bare TiN(100) slab, reaction [C7H8N]* + MoO2Cl2 → Cl* + [C7H8N]MoO2Cl at a full inhibitor layer of p-toluidine (bound by toluidine → C7H8N* + ½ H2; 5.6 per nm²), less one molecule per cell,, surface cell area 1.78 nm², p = 10 Pa / transition-state theory on rev-vdW-DF2//r2SCAN+rVV10 (remark: not checked against measurements; from a constrained structure, not a true saddle; the top may be a constrained point on the way into the layer; with estimated vibrations) / decadic logarithm of the rate coefficient in s⁻¹ for reaction out of the adsorbed state at 400 °C: -3.9
clean (0001) facet of Ru, HfCl4 adsorbed on a full inhibitor layer of octylphosphonic acid (bound by OctPO3H2 → PC8H18O3* + ½ H2; 5.7 per nm²), in-plane cell area 1.57 nm² / optB88-vdW//r2SCAN+rVV10 (remark: not checked against measurements; includes a rearrangement of the surface) / non-dissociative adsorption energy (negative if bound): -0.51 eV
amorphous HfO2 with 6.7 OH per nm², carrying the product of O-H* + WF6 → O-WF5* + HF, H2 adsorbed, 1.19 nm² cell / r2SCAN+rVV10 (remark: not checked against measurements; one patch of a glass that a learned potential made; the precursor's own reaction is doubtful) / non-dissociative adsorption energy (negative if bound): -0.14 eV
amorphous SiO2 with 4.1 OH per nm², H2O adsorbed on a full inhibitor layer of trimethoxy(phenyl)silane (bound by SiPh(OMe)3 + H* → SiC8H11O2* + CH4O; 2.1 per nm²), 1.45 nm² cell / optB88-vdW//r2SCAN+rVV10 (remark: r2SCAN+rVV10 missed its lab check on layers' densities and losses; one patch of a glass that a learned potential made; the slab has a lower form) / non-dissociative adsorption energy (negative if bound): -0.75 eV
bare Cu(111), reaction Ru(tmm)(CO)3 → Ru(tmm)(CO)2* + CO* (Ru(tmm)(CO)3 = tricarbonyl(trimethylenemethane)ruthenium) at a full inhibitor layer of imidazole (bound by imidazole → C3H3N2* + ½ H2; 6.1 per nm²), 1.48 nm² cell, gas at 10 Pa / transition-state theory on r2SCAN+rVV10 (remark: not checked against measurements; a higher saddle may lie on the way; a product has no bond to the surface, and might desorb; a surface atom is drawn up, over an unknown barrier; from a constrained structure, not a true saddle; with estimated vibrations) / log10 k_r (reverse reaction, k_r in s⁻¹) at 250 °C: 4.5
bare Mo(110), reaction Mo(CO)6 → Mo(CO)6* (between the inhibitors) at a full inhibitor layer of iodoethane (bound by EtI → C2H5* + I*; 2.6 per nm²), 1.54 nm² cell / optB88-vdW//r2SCAN+rVV10 (remark: not checked against measurements; the inhibitors move aside, over an unknown barrier; the top is only an upper limit; the top may be a constrained point on the way into the layer) / ΔE_TS (vs. separated reactants): -0.23 eV / transition-state energy relative to the adsorbed state: 0.41 eV
clean (110) facet of W, reaction MoCl5 → MoCl5* (between the inhibitors) at a full inhibitor layer of 1-octanethiol (bound by OctSH → C8H17S* + ½ H2; 6.1 per nm²), less one molecule per cell,, in-plane cell area 1.48 nm² / optB88-vdW//r2SCAN+rVV10 (remark: not checked against measurements; the adsorbed precursor is ionized, so this holds only at about one per cell; the inhibitors move aside, over an unknown barrier; the top may be a constrained point on the way into the layer) / transition-state energy relative to the adsorbed state: 0.64 eV
hydroxylated rutile SnO2(110), with 4.7 terminal OH and 4.7 bridging OH per nm², reaction O-H* + HfCp(NMe2)3 → O-Hf(C5H5)(NMe2)2* + HNMe2 (HfCp(NMe2)3 = (cyclopentadienyl)tris(dimethylamido)hafnium), 1.29 nm² cell / rev-vdW-DF2//r2SCAN+rVV10 (remark: not checked against measurements; sensitive to the slab's thickness) / ΔE_rxn (separated reactants → adsorbed products): -1.24 eV / reaction energy between isolated reactants and isolated products: -0.92 eV / reaction energy between isolated reactants and isolated products, surface annealed: -0.93 eV / product desorption energy: 0.32 eV